RuPdSi (P-62m, #189) / PET-OMat-S (machine-learned potential) / formation energy -0.42 eV/atom
scheelite thorium germanate, -0.75% biaxial strain in the (001) plane / PBEsol (remark: doubtful) / directionally averaged hole effective mass (harmonic mean) 1.536 mₑ
NiCo2RuSi8 (Cmmm, #65), at 10 GPa / r2SCAN / calculated band-gap energy 0.00 eV
AlGaInSb3 (P3m1, #156), +1% biaxial strain in the (0001) plane / PBE / lattice strain Δd/d0 of the (0001) planes -0.507 %